Calculated properties

r2SCAN+U predicts that CoTaF6 in Fm-3m has a magnetic moment per atom of 0.00 μB per atom.